Calculated properties

Ta diffusion along the Σ11 (113)[1-10] symmetric tilt grain boundary in fcc Rh
functional: PBEsol
remark: the same calculation in r2SCAN missed its lab check
ΔE_seg (reference: most stable solute site in bulk Rh, negative = segregation favored): -0.05 eV